DFT results

We ran r2SCAN+rVV10 with HSE06 band edges on the BaSnO3(100)/tetragonal BaTiO3(100) interface and found that its valence band discontinuity ΔEv (positive if higher in BaSnO3) is -0.468 eV and its conduction band discontinuity ΔEc (positive if higher in BaSnO3) is -1.17 eV. We ran r2SCAN+rVV10 with HSE06 band edges on Fm-3m RbCl(110) on Fd-3m Si(110), fit 2 and found that its valence band discontinuity ΔEv (positive if higher in RbCl) is -4.02 eV and its conduction band discontinuity ΔEc (positive if higher in RbCl) is 1.16 eV.